PBEsol gives PbMg4Te2SSe2 (space group Cm) a theoretical band gap of 1.33 eV.